Calculated properties

1. α-cristobalite SiO2(101) with 4.9 single silanols per nm², reaction O-H* + Si(nPr)(OMe)3 → O-Si(nPr)(OMe)2* + MeOH (first ligand exchange), 1.63 nm² cell: HSE06-D3(BJ)//r2SCAN+rVV10 (remark: r2SCAN+rVV10 missed its lab check on barriers; a higher saddle may lie on the way) forward reaction barrier from the adsorbed state 1.09 eV, energy of the transition state above the separated reactants -0.03 eV, reverse barrier height with respect to the products in their adsorbed state 1.27 eV
2. α-aluminium oxide (R-3c, no. 167), H-Si pair (H(i)–Si(Al)), charge +1, spin 1/2, about C1 symmetry, nucleus: Al with 6 O at 1.87 to 2.00 Å and 1 H at 1.91 Å, 1.91 Å from the atom with the most spin: DFT-HSE06 (remark: this charge is never the stable one; the isotropic part lacks core polarization) ²⁷Al isotropic hyperfine coupling constant -26.6 MHz, ²⁷Al anisotropic hyperfine constant b (A∥ = a + 2b) 3.53 MHz
3. a single Ta adatom on bare β-Mo2N(001), unreacted with the surface: RPBE (remark: the same calculation in r2SCAN+rVV10 missed its lab check) adatom adsorption energy vs. free atom, sign chosen so that positive means bound 5.40 eV
4. dissociation of gas-phase AlCl3(AsH3) on electron capture into neutral Cl and a loose fragment complex of overall formula AlCl2(AsH3)⁻: B2GP-PLYP-D3(BJ)//ωB97X-D3(BJ) (remark: not checked against measurements) thermodynamic threshold energy at 0 K 3.20 eV
5. clean Ge(001)-(2×1) surface, band of the antisymmetric Si-H stretch of SiH2 bonded to Ge and Si (one mode per cell) at the reacting site after the step Si2H6(g) → Si2H5* + H* (at neighbouring atoms of two dimers in one row (bare Ge and bare Ge)), 2.6 nm² cell: r2SCAN+rVV10 (remark: the product may have lower forms) harmonic frequency ω 2207 cm⁻¹, anharmonic vibrational frequency in the Morse approximation 2129 cm⁻¹, harmonic freq. (deuterated, H → D) 1594 cm⁻¹
6. rutile SnO2 (P42/mnm), Au on Sn's site, charge +1, no free-carrier scattering, 1e20 defects/cm³: PBEsol (partly with r2SCAN force constants) + T-matrix and Boltzmann transport (remark: the same calculation in r2SCAN missed its lab check on dopants that give free carriers; the defect's scattering is probably a little low) avg. phonon-defect relaxation rate 1/τ_def (f = 1.5 THz) 1.1 ns⁻¹, avg. phonon-defect relaxation rate 1/τ_def (f = 2 THz) 3.7 ns⁻¹, avg. phonon-defect relaxation rate 1/τ_def (f = 3 THz) 28 ns⁻¹, avg. phonon-defect relaxation rate 1/τ_def (f = 4 THz) 60 ns⁻¹, avg. phonon-defect relaxation rate 1/τ_def (f = 6 THz) 66 ns⁻¹, avg. phonon-defect relaxation rate 1/τ_def (f = 8 THz) 52 ns⁻¹
7. gas-phase dissociative ionization e⁻ + Mg(NH2)(NEtMe) → Mg(NH2)⁺ + NEtMe + 2 e⁻: CCSD(T)//ωB97X-D3(BJ) (remark: not checked against measurements) thermodynamic threshold energy at 0 K 10.15 eV
8. amorphous InGaZnO4 with a low mass density of 5.24 g cm⁻³, O atom (bonded to 1 In, 1 Ga and 1 Zn at 1.83 to 2.05 Å), defect-free, quenched sample 8: r2SCAN with semicore states (remark: such values missed their lab check; a learned potential made the glass) C_Q (e²qQ/h) of ¹⁷O 4.69 MHz
9. BHOC(CF3)(CHC(CF3)(O)) adsorbed on the Ir (211) facet: rev-vdW-DF2 shortest interfacial B–Ir bond, adsorbate B to surface Ir 2.09 Å, shortest interfacial C–Ir bond, adsorbate C to surface Ir 2.13 Å, shortest interfacial O–Ir bond, adsorbate O to surface Ir 2.05 Å, adsorbate B–H bond length 1.20 Å, adsorbate B–O bond length 1.37 Å, longest intra-adsorbate O-C bond length 1.39 Å
10. reaction 5 TaF5(g) + 25/4 N2H4(g) → Ta5N6(s) + 13/4 N2(g) + 25 HF(g): optB88-vdW//rev-vdW-DF2 (remark: this method missed its lab check, putting depositions too far uphill) ΔE_rxn (electronic) 12.26 eV, thermodynamic driving force as ΔG of reaction at 200 °C, each gas at 1 bar 0.71 eV, thermodynamic driving force as ΔG of reaction at 300 °C, each gas at 1 bar -1.39 eV, thermodynamic driving force as ΔG of reaction at 400 °C, each gas at 1 bar -3.53 eV
11. surface ring cyclo[CH(SiH3)CHCHCHCH] on Si-terminated PtSi(011) (in the setting with b < a < c): detailed balance with unit sticking on r2SCAN+rVV10//rev-vdW-DF2 (remark: the same calculation in rev-vdW-DF2 missed its lab check on binding energies) log₁₀ of the desorption rate coefficient in s⁻¹ at 200 °C -6.2, log₁₀ of the desorption rate coefficient in s⁻¹ at 300 °C -2.0, log₁₀ of the desorption rate coefficient in s⁻¹ at 400 °C 1.0
12. amorphous oxide with a metal composition of In:Ga:Zn = 1:1:2, O atom (bonded to 3 Ga at 1.89 to 1.91 Å), defect-free, quenched sample 2: LAK on r2SCAN geometries (remark: such values missed their lab check; a learned potential made the glass) C_Q (e²qQ/h) of ¹⁷O 5.19 MHz
13. phosphosilicate glass with one P to eight Si (modelled as Si32P4O74), one Cl2 molecule, at one cell's bottleneck, in a ring of 9 Si and 9 O atoms, centred 1.74 Å from the nearest atom of the undisturbed glass, closest contact Cl to O 2.64 Å: r2SCAN+rVV10 (remark: not checked against measurements; the glass is a bond-switching model) permeation barrier (highest point on the lowest-barrier path through the glass, relative to the free gas) 1.45 eV, bottleneck energy of the easiest diffusion path through the glass, relative to the most stable site 1.87 eV, ZPVE contribution to the permeation energy barrier 0.04 eV
14. gaseous AuCl(NH3)⁻, doublet, in loosely held pieces, anion of: amminechlorogold: ωB97X-D3(BJ) ZPE correction 0.994 eV, lowest normal-mode frequency (harmonic) 45 cm⁻¹, highest harmonic frequency 3589 cm⁻¹
15. hydrogenated amorphous silicon carbide (SiC:H) with 42% H (modelled as Si40C44H60), reaction Si-CH3 + NH3 → Si-NH2 + CH4 of one molecule with one Si-CH3 bond, at one 1.85 Å bond picked for a low transition state, with the attacked Si bonded to 4 C, and the leaving C to 3 H and 1 Si at angles of 105°, 111° and 116° to the bond, at the transition state: r2SCAN+rVV10 (remark: the glass is a bond-switching model) imaginary wavenumber ν̃‡ with the spectator glass atoms fixed 677 cm⁻¹, internuclear distance r between the attacked silicon and the leaving carbon 2.58 Å, Si(attacked)–N(molecule) distance 1.87 Å, distance between the N of the molecule and the transferred H 1.12 Å, C(leaving)–H(transferred) distance 1.74 Å
16. β-silicon nitride (P63/m, no. 176), P-C pair (P(Si)–C(N)), charge -1, spin 1/2, on the N site with 3 Si at a mean 1.74 Å, about Cs symmetry, nucleus: N with 1 P at 1.73 Å and 2 Si at 1.73 to 1.75 Å, 1.73 Å from the atom with the most spin: DFT-HSE06 (remark: this charge is never the stable one) p-orbital spin population in the atom's PAW sphere 0.003 electrons
17. added Mo atom in organosilicate glass (SiCOH), methyl-to-silicon ratio 2:3, Fermi level at mid-gap: r2SCAN+rVV10 on r2SCAN geometries (remark: not checked against measurements; the glass is a bond-switching model; a higher charge may be more stable) charge state with the lowest formation energy 1 e
18. an SnS-type monolayer of GeSe, at -2% strain along the zigzag axis with the other axis held, uniform polarization reversal at fixed lattice: HSE06 on r2SCAN+rVV10 geometries (remark: not checked against measurements; not at this method's own saddle) switching energy barrier 380.97 meV per 4-atom cell
19. Hacac adsorbed on Al/Sc-terminated Al3Sc(111), Hacac: acetylacetone (enol): rev-vdW-DF2 (remark: this method missed its lab check) adsorption energy, with more negative values meaning stronger binding -1.65 eV, formation energy relative to CH4(g), H2O(g) and H2(g) 3.65 eV
20. amorphous oxide with a metal composition of In:Ga:Zn = 1:3:2, Ga atom (neighbours O at 1.81, 1.84, 1.86 and 1.87 Å; nearest metal Ga at 3.11 Å; 4.71 Å from the defect) at an O vacancy holding one H (charge 0; as H on metal; the missing O was bonded to 2 Ga and 1 Zn; nearest metals Ga at 1.6 Å, Ga at 1.9 Å, Zn at 2.2 Å, Ga at 3.2 Å and Ga at 3.3 Å): HSE06 on r2SCAN geometries (remark: not checked against measurements; a learned potential made the glass; this method's Ga and In couplings were 30 to 70% too small in two measured radicals; the isotropic part lacks core polarization; this form is never the stable one in HSE06) ⁶⁹Ga isotropic hyperfine coupling constant 41.6 MHz, principal value of A(⁶⁹Ga) with the smallest magnitude 39.1 MHz, intermediate-magnitude ⁶⁹Ga A-tensor principal component 39.7 MHz, largest-magnitude principal value of the ⁶⁹Ga hyperfine tensor 46.0 MHz
21. silicon (Si) (Fd-3m, no. 227), (311) facet, 18.0 Å slab, relaxed in the 1×1 cell, cut between atomic planes 0.41 Å apart, for the Si atom 0.76 Å below the outermost atom: DFT-r2SCAN outward relaxation relative to the bulk-terminated position 0.10 Å, lateral atomic relaxation from the bulk-truncated position 0.21 Å, Bader charge -0.02 e, minimum Si-Si distance 2.365 Å
22. O4Pd2Y (I41/a, no. 88), r2SCAN structure: r2SCAN + spin-orbit coupling + Boltzmann transport with a constant relaxation time (remark: the same calculation in r2SCAN missed its lab check on Hall coefficients for a constant mean free path; the mean Hall coefficient's sign depends on the scattering that is assumed; so anisotropic that a polycrystal's value can lie far from the mean; numerically unsure, as it hardly conducts in one direction) ordinary Hall coefficient R_0 at 295 K in a weak field parallel to a (negative for electron-like carriers) -5.40 ×10⁻¹⁰ m³/C, low-field ordinary R_H (295 K, H ∥ c) 0.777 ×10⁻¹⁰ m³/C, direction-averaged ordinary low-field Hall coefficient R_H at 295 K (negative for electrons) -3.34 ×10⁻¹⁰ m³/C
23. zinc-blende Ge0.5Si0.5, Ga substitutional on Si, ordered model, charge -1, no free-carrier scattering, 1e20 defects/cm³: PBEsol (partly with r2SCAN force constants) + T-matrix and Boltzmann transport (remark: the same calculation in r2SCAN missed its lab check on dopants that give free carriers; the real, disordered material conducts heat much less well) lattice thermal conductivity κ_L at 200 K 94.2 W m⁻¹ K⁻¹, lattice thermal conductivity κ_L at 400 K 49.9 W m⁻¹ K⁻¹, lattice thermal conductivity κ_L at 600 K 34.6 W m⁻¹ K⁻¹
24. aqueous [Sn(NH2OH)(OH)4(H2O)], distorted octahedral, singlet, ligand bound by 1 amine N, protonated at O on N; ligand, in any protonation state: hydroxylamine: ωB97M-V/SMD//B3LYP-D4 with no outer waters intrinsic atomic orbital (IAO) charge of the Sn atom 1.93 e, IAO-derived net charge of bound NH2OH 0.16 e, IAO group charge averaged over the hydroxide ligands -0.56 e, total IAO partial charge of the H₂O ligand 0.16 e, maximum hydrogen IAO charge 0.437 e